First-principles data

According to r²SCAN+rVV10, Sb incorporated on the Se sublattice (SbSe) in MgSe2Zn (space group P-4m2) (ordered alloy) has a distance from the Sb atom to its nearest neighbour, Zn (charge +3) of 2.60 Å, a displacement of the Sb atom from the lattice site (charge +3) of 1.70 Å, a distance from the Sb atom to its nearest neighbour, Zn (charge +2) of 2.62 Å and a displacement of the Sb atom from the lattice site (charge +2) of 0.91 Å.